First-principles data

[RPBE] unsaturated Si bond (backing atoms Ge, Ge, O) in the vicinity of the boundary between HfO2/SiO2 and Si0.75Ge0.25(001) constrained to the Si in-plane lattice parameter, 0.4 Å into the Si0.75Ge0.25 from interface 4, the lower (001) face of Si0.75Ge0.25 against SiO2, total charge 0, reaction: Si-H + NH3 → Si-NH2 + H2 (remark: one path at one site in one model; the products have a lower arrangement; not checked against measurements): E_final − [E(isolated neutral passivated site) + E(NH3, gas)] = 0.56 eV
[r²SCAN] silicon dangling bond with two N neighbors and one O neighbor, near the interface between Si(001) and Si4O5N2, 1.9 Å into the amorphous Si4O5N2 from interface 1, total charge 0, reaction: Si-H + NH3 → Si-NH2 + H2 (remark: one path at one site in one model; an end point may not be fully relaxed; not checked against measurements): E_final − [E(isolated neutral passivated site) + E(NH3, gas)] = -0.37 eV